## amorphous Al₂O₃ surface with an OH density of 7.2 nm⁻², reaction O-H* + Ti(NMe2)4 → O-Ti(NMe2)3* + HNMe2 (Ti(NMe2)4 = tetrakis(dimethylamido)titanium), cell footprint 1.11 nm², gas pressure set to 10 Pa
transition-state theory on r2SCAN+rVV10 results
remark: this method missed its lab check on sticking probabilities; one patch of a glass that a learned potential made; other bonds change too; the slab has a lower form
Arrhenius activation energy for reaction from the adsorbed state (250 °C): 0.22 eV
log10 of the first-order pre-exponential factor for reaction of the adsorbed species in s⁻¹ at 250 °C: 11.4
log10(k/s⁻¹) from the adsorbed state at 250 °C: 9.3
lg(k_rev/s⁻¹), T = 250 °C: 11.4
log10 of the reaction probability per impingement at T = 250 °C: -0.1

## amorphous SiO2 with 4.1 OH per nm², reaction [C4H9O3P]H* + HfI4 → [C4H9O3P]HfI3* + HI at a full inhibitor layer of butylphosphonic acid (bound by BuPO3H2 + OH* → PC4H10O3* + H2O; 3.4 per nm²), 1.45 nm² cell, gas at 10 Pa
transition-state theory on ωB97M-V//r2SCAN+rVV10 results
remark: not checked against measurements; one patch of a glass that a learned potential made; the slab has a lower form; with estimated vibrations
Arrhenius activation energy for reaction from the adsorbed state (250 °C): 0.37 eV
log10(k/s⁻¹) from the adsorbed state at 250 °C: 9.6
log10 of the reaction probability per impingement at T = 250 °C: 0.0